{"formula": "tetragonal LiFeP (lithium iron phosphide)", "sg": "#129", "xc": "PBEsol", "volume [Å³/atom]": 12.9}
{"formula": "tetragonal Zr-Sn compound Zr3Sn2(211) surface", "sg": "#127", "xc": "r²SCAN", "E_surf [J m-2]": 1.38}
{"formula": "orthorhombic CsFe2S3 (cesium iron sulfide)", "sg": "#63", "case": "(110) surface plane", "xc": "RPBE", "remark": "relaxed again to a b axis 10% longer than its try's", "oxygen adsorption energy calculated with the RPBE functional [eV]": 1.605}
{"formula": "orthorhombic La2ZnO4 (lanthanum zinc oxide)", "sg": "#64", "xc": "r2SCAN+rVV10", "calculated bandgap [eV]": 1.84}
{"formula": "rhombohedral Ba3ZnO4 (barium zinc oxide)", "sg": "#167", "xc": "an optimally tuned hybrid (PBE-based, with a spin-orbit correction)", "calculated direct–fundamental bandgap difference (optimally tuned hybrid functional) [eV]": 0.06}
{"formula": "monoclinic Mn-Ga compound Mn5Ga(11-2) surface", "sg": "#12", "xc": "r²SCAN", "E_surf [J m-2]": 1.66}
{"formula": "rhombohedral YScO2 (yttrium scandium oxide)", "sg": "#166", "xc": "r²SCAN", "surface energy γ of the lowest-energy face in its most stable termination [J m-2]": 0.91, "work function Φ for the most stable facet and termination [eV]": 2.33}
{"formula": "Mn3Co4Si", "sg": "I4/mmm", "xc": "r²SCAN", "volume [Å³/atom]": 11.2}
{"formula": "tetragonal Zr2TcSi2 (zirconium technetium silicide)", "sg": "#127", "case": "(221) surface plane", "xc": "r²SCAN", "E_surf [J m-2]": 2.15}
{"formula": "tetragonal Sc3Si2 (scandium silicide)", "sg": "#127", "xc": "r²SCAN", "elongation of the equilibrium crystal shape": 1.01, "ECS flatness": 1, "dominant facet family's share of the equilibrium crystal shape (ECS) area [%]": 34, "Wulff-averaged surface energy [J m-2]": 1.47, "formation energy of a 5-nanometer particle [eV atom⁻¹]": -0.547, "particle sphericity from the Wulff construction": 0.97}
{"formula": "hexagonal Hf2Ti3Ge3 (hafnium titanium germanide)", "sg": "#193", "case": "(11-22) surface plane", "xc": "r²SCAN", "remark": "perhaps lowered by a distortion", "E_surf [J m-2]": 1.68}
{"formula": "hexagonal Y-Pd compound Y3Pd5", "sg": "#189", "xc": "r²SCAN", "bulk modulus [GPa]": 108}
{"formula": "cubic Ca-Au-Sn compound CaAu4Sn12(100) surface", "sg": "#204", "xc": "r²SCAN", "vacuum work function [eV]": 4.30}
{"formula": "monoclinic Zr6C3O2(001) surface", "sg": "#12", "xc": "BEEF-vdW, on RPBE's structures", "adsorption energy ΔE_H calculated with the BEEF-vdW functional [eV]": -1.22}
{"formula": "BiInS2", "sg": "R-3m", "xc": "r²SCAN", "volume [Å³/atom]": 26.2}
{"formula": "orthorhombic Mg-Zr-In compound MgZr2In5", "sg": "#55", "xc": "r²SCAN", "crystallographic density Dx [g/cc]": 7.42, "energy relative to competing phases [meV per atom]": 10, "cohesive energy [eV atom⁻¹]": 3.48, "density of states at the Fermi energy [per eV per atom]": 0.34}